DFT results

According to hybrid DFT (HSE06), F on O's site next to F on O's site in alpha-quartz SiO2 (P3221) (charge -1, spin 1/2, about C1 symmetry, nucleus: F with 1 Si at 1.65 Å, part of the defect, 1.65 Å from the atom with the most spin) (remark: this charge is never the stable one; in a test radical the isotropic part was over 25% off the all-electron value) has an isotropic part of the fluorine-19 hyperfine coupling of 5.60 MHz and an anisotropic ¹⁹F hyperfine constant b (A∥ = a + 2b) of 39.6 MHz.